First-principles data

Calculations on lanthanum yttrium oxide (La$_{3}$YO) (Pm$\bar{3}$m, No. 221) (at 0.5 GPa) with DFT-LDA yield a density of states within about 0.2 eV of the Fermi level of 0.835 states/eV per atom.
With r2SCAN meta-GGA, we obtain for CoN (F-43m) (at 9 GPa) a density of states within about 0.2 eV of the Fermi level of 0.693 states/eV per atom and a mean Fermi velocity of 5.095 10⁵ m/s.
Calculations on SrAgAuGe2 (I-4m2) with r2SCAN meta-GGA yield a density of states within about 0.2 eV of the Fermi level of 0.295 states/eV per atom.
Calculations on the Mn-Fe-Zn compound MnFeZn$_{4}$ (P4/mmm, No. 123) (-0.8% uniaxial strain along [100]) with DFT-LDA yield a density of states within about 0.2 eV of the Fermi level of 0.568 states/eV per atom, a spin polarisation near the Fermi level of -22.67 % and a largest spin moment on one atom of 2.762 μB.
Calculations on HfTi$_{2}$S$_{5}$Se (P3m1, No. 156) with rev-vdW-DF2 yield a density of states within about 0.2 eV of the Fermi level of 0.158 states/eV per atom.
Calculations on the W-Ti-Cr compound W$_{2}$TiCr$_{3}$ (Amm2, No. 38) with AM05 yield a density of states within about 0.2 eV of the Fermi level of 0.555 states/eV per atom.
Calculations on the Ta-Nb-Pt compound TaNb$_{2}$Pt$_{3}$ (P4/mmm, No. 123) with HISS yield a density of states within about 0.2 eV of the Fermi level of 0.377 states/eV per atom.
With r2SCAN meta-GGA, we obtain for Pb$_{2}$GeSn (P3m1, No. 156) a density of states within about 0.2 eV of the Fermi level of 0.160 states/eV per atom.
Calculations on sodium lead antimonide (Na$_{2}$PbSb$_{2}$) (Ibam, No. 72) with r2SCAN+SOC yield a density of states within about 0.2 eV of the Fermi level of 0.196 states/eV per atom.
Calculations on the La-Ca-Au compound La$_{3}$CaAu (Pm$\bar{3}$m, No. 221) (on the lattice of Sr3CaAu) with r2SCAN meta-GGA yield a density of states within about 0.2 eV of the Fermi level of 2.776 states/eV per atom.
With WC, we obtain for Ru$_{2}$W$_{3}$CN$_{4}$ (P3m1, No. 156) a density of states within about 0.2 eV of the Fermi level of 0.582 states/eV per atom, a spin polarisation near the Fermi level of 4.16 % and a largest spin moment on one atom of 0.240 μB.
Calculations on rubidium gold sulfide (RbAuS) (P$\bar{6}$m2, No. 187) with DFT-LDA yield a density of states within about 0.2 eV of the Fermi level of 0.061 states/eV per atom.
Calculations on the Zr-Nb-Al compound ZrNbAl$_{4}$ (F$\bar{4}$3m, No. 216) (+1% biaxial strain in the (001) plane, other dimensions held) with optB86b-vdW yield a density of states within about 0.2 eV of the Fermi level of 0.396 states/eV per atom, an energy relative to the unstrained cell of 3.234 meV/atom and a mean in-plane stress, positive in tension of 3.085 GPa.
With HISS+SOC, we obtain for the Li-Pd-Sn compound LiPd$_{2}$Sn (Fm$\bar{3}$m, No. 225) a density of states within about 0.2 eV of the Fermi level of 0.301 states/eV per atom and a mean Fermi velocity of 11.46 10⁵ m/s.
Calculations on sodium molybdenum chloride (NaMoCl$_{6}$) (R$\bar{3}$, No. 148) (+3% uniaxial strain along [0001]) with r2SCAN meta-GGA yield a density of states within about 0.2 eV of the Fermi level of 0.596 states/eV per atom, a spin polarisation near the Fermi level of 100 %, a largest spin moment on one atom of 0.837 μB, an energy relative to the unstrained cell of 1.302 meV/atom and a uniaxial stress, positive in tension of 0.544 GPa.
With r2SCAN meta-GGA, we obtain for Fe2CoPtNi2 (P4mm) (-2.4% biaxial strain in the (110) plane, other dimensions held) a density of states within about 0.2 eV of the Fermi level of 0.788 states/eV per atom, a spin polarisation near the Fermi level of -63.25 %, a largest spin moment on one atom of 2.988 μB, an energy relative to the unstrained cell of 19.71 meV/atom and a mean in-plane stress, positive in tension of -11.83 GPa.
With HSE06 hybrid DFT, we obtain for V2Al (I4/mmm) a density of states within about 0.2 eV of the Fermi level of 0.492 states/eV per atom, a mean Fermi velocity of 4.589 10⁵ m/s, a shear modulus (Hill average) of 104.2 GPa, a Young's modulus (Hill average) of 258.5 GPa, an elastic constant C11 of 277.8 GPa and an elastic constant C12 of 145.9 GPa.
With r2SCAN-L, we obtain for HfCuGa (P-6m2) a density of states within about 0.2 eV of the Fermi level of 0.279 states/eV per atom.
With optB88-vdW, we obtain for TaVWRu (P4mm) a density of states within about 0.2 eV of the Fermi level of 0.531 states/eV per atom and a mean Fermi velocity of 3.141 10⁵ m/s.
Calculations on niobium vanadium molybdenum carbide (Nb$_{2}$VMoC$_{4}$) (R3m, No. 160) with DFT-LDA yield a density of states within about 0.2 eV of the Fermi level of 0.453 states/eV per atom.
With GGA-PBEsol, we obtain for La2NiZn (Amm2) (-1.5% biaxial strain in the (001) plane) a density of states within about 0.2 eV of the Fermi level of 1.082 states/eV per atom, a mean Fermi velocity of 2.359 10⁵ m/s, an energy relative to the unstrained cell of 2.000 meV/atom and a mean in-plane stress, positive in tension of -0.728 GPa.
Calculations on MgAuZn (Pm) (on the lattice of MgRhZn) with r2SCAN meta-GGA yield a density of states within about 0.2 eV of the Fermi level of 0.208 states/eV per atom.
With r2SCAN-L, we obtain for GeSi2C2Sn (P3m1) a density of states within about 0.2 eV of the Fermi level of 0.126 states/eV per atom.
With HSE06 hybrid DFT, we obtain for Zr3Pt2LiZn3 (P-62m) (on the lattice of Zr3Pt2PdZn3) a density of states within about 0.2 eV of the Fermi level of 0.431 states/eV per atom.
With DFT-LDA, we obtain for orthorhombic CoSe2 (Pnnm) a density of states within about 0.2 eV of the Fermi level of 0.822 states/eV per atom.
Calculations on the Sc-Hf-Ti compound ScHf$_{3}$Ti$_{2}$ (P$\bar{6}$2m, No. 189) with rMS-RPBEl yield a density of states within about 0.2 eV of the Fermi level of 0.841 states/eV per atom.
Calculations on Ti$_{6}$GeSi$_{2}$ (P$\bar{6}$2m, No. 189) with HSEsol yield a density of states within about 0.2 eV of the Fermi level of 0.421 states/eV per atom.
With GGA-PBEsol, we obtain for TiNbRu4Al2 (Pmm2) a density of states within about 0.2 eV of the Fermi level of 0.705 states/eV per atom, a shear modulus (Hill average) of 66.12 GPa, a Young's modulus (Hill average) of 179.6 GPa, a Poisson's ratio (Hill average) of 0.358, a longitudinal speed of sound in a polycrystal of 5.881 km/s and a transverse speed of sound in a polycrystal of 2.763 km/s.
Calculations on Hf5Pt3 (P-4m2) (on the lattice of Ti5Pt3) with r2SCAN meta-GGA (remark: doubtful) yield a density of states within about 0.2 eV of the Fermi level of 0.515 states/eV per atom.
Calculations on hafnium ruthenium boride (HfRu$_{2}$B$_{2}$) (I4/mmm, No. 139) with GGA-PBEsol yield a density of states within about 0.2 eV of the Fermi level of 0.615 states/eV per atom, a shear modulus (Hill average) of 97.29 GPa, a Young's modulus (Hill average) of 259.6 GPa, an elastic constant C11 of 348.9 GPa, an elastic constant C12 of 205.7 GPa and an elastic constant C13 of 219.6 GPa.
Calculations on D022 VNi3 (I4/mmm) with DFT-LDA yield a density of states within about 0.2 eV of the Fermi level of 0.673 states/eV per atom and a mean Fermi velocity of 2.711 10⁵ m/s.
Calculations on the Ni-Au compound NiAu (P4/nmm, No. 129) with r2SCAN meta-GGA yield a density of states within about 0.2 eV of the Fermi level of 0.704 states/eV per atom, a mean Fermi velocity of 3.431 10⁵ m/s, a spin polarisation near the Fermi level of -62.94 % and a largest spin moment on one atom of 0.764 μB.